Calculated properties

According to TPSS, Nb2WB6 in No. 166 (remark: doubtful: it includes the strain energy of another functional's geometry) has a formation energy referenced to the P6/mmm phases of NbB2 and WB2 of -0.647 meV/atom.